First-principles data

| compound | space group | system | experimental value | method | result |
|---|---|---|---|---|---|
| 3R-NbSe2 | - | -1% uniaxial deformation along [11-20] | unstrained NbSe2 (trigonal prismatic polymorph): band gap = 0 eV (a metal, no gap) | rVV10 | theoretical band gap 0.00 eV |
| N3 Nb2 Zr1 | P-6m2 | - | - | r²SCAN | resistivity from phonons at 300 K (in the basal plane) 35.08 μΩ cm; resistivity from phonons at 300 K (along c) 80.29 μΩ cm; electron-phonon coupling constant λ 0.400; electrons' mean free path at 300 K 6.045 nm |
| Cd3 Hg1 S3 Te1 | R3m | - | - | HSE | theoretical smallest direct gap 0.218 eV |
| Ba1 O1 | F-43m | - | Ba1 O1 (NaCl type, Fm-3m): smallest direct gap = 3.98 eV (single crystal, 2 K, direct gap at X point) | GGA-PBEsol | theoretical smallest direct gap 3.566 eV |
| Al1 Ga1 In2 Se4 | C2 | - | - | r²SCAN | theoretical band gap 1.55 eV |
| Li2Mg2SbP | P4mm | - | - | HSE | theoretical band gap 1.28 eV |
| Al1 B2 Ga2 Sb5 | R3m | - | - | GGA-PBEsol | shear modulus (Hill average) 37.06 GPa; Young's modulus (Hill average) 93.15 GPa; elastic constant C11 111.3 GPa; elastic constant C12 37.96 GPa; elastic constant C13 33.10 GPa; elastic constant C33 146.7 GPa |
| Nb2In | I4/mmm | - | - | GGA-PBEsol | resistivity times mean free path, ρλ (in the basal plane) 9.272 10⁻¹⁶ Ω m²; resistivity times mean free path, ρλ (along c) 33.24 10⁻¹⁶ Ω m²; Poisson's ratio (Hill average) 0.299; longitudinal speed of sound in a polycrystal 5.154 km/s; transverse speed of sound in a polycrystal 2.759 km/s; elastic Debye temperature 344.8 K |